Calculated properties

| formula | space group | system | method | remark | result | expt. |
|---|---|---|---|---|---|---|
| PbCN₂ | Pnma | 2D form, 2L | TPSS | - | electron affinity (EA) 2.38 eV | - |
| MgCdZnS3 | Cm | neutral Cd vacancy, 36-atom cell, from the pure elements | r2SCAN meta-GGA | - | energy of formation 4.69 eV | - |
| α-CaF₂ | - | Ni_Ca center, sublattice concentration 1/8 | HSE06 hybrid DFT | doubtful | computed widest DOS gap near the Fermi level EF 4.206 eV | undoped CaF2 (Fm-3m): band gap = 12.0 eV (approximate value) |
| NbNi2Al | P4/mmm | (110) surface, 13.7 Å film | DFT (PBEsol) | - | vacuum work function 4.47 eV | - |
| Zr₃ZnO (110) surface | Cmcm | thickness t = 6.5 Å | HSE03 | doubtful: it includes the strain energy of another functional's geometry | surface energy γ 1.90 J/m² | - |
| Zr₅Pb₃As | P6₃/mcm | neutral Va_Pb center, simulation box of 36 atoms | AM05 | - | density of states within about 0.4 eV of the Fermi energy 0.657 states/eV per atom | - |
| BaPdGe | P213 | - | PET-OMat-S (machine-learned potential) | - | vL (polycrystal) 3.470 km/s; transverse elastic wave velocity in the polycrystal 1.633 km/s; Debye temperature from elastic constants 181.9 K | - |
| Sc₅Sb₄Bi | Immm | - | MS-PBEl | - | density of states within about 0.4 eV of the Fermi energy 0.185 states/eV per atom | - |
| MoSi3C4 | Pmm2 | neutral Si vacancy (site 2 of 2), 32-atom cell, from the pure elements | r²SCAN+SOC | - | energy of formation 5.53 eV | - |
| CsAuC₂ (110) surface | P4/mmm | thickness t = 6.7 Å | HSEsol | - | computed minimum direct band gap 2.978 eV | - |
| BaGeP₂ | I4̄2d | - | CAM-B3LYP | - | computed Eg 3.63 eV | - |
| MgTl₂SiSe₄ | I4̄2m | - | PET-OMat-S (machine-learned potential) | - | highest Gamma-point phonon wavenumber of the calculated cell 398.1 cm^-1 | - |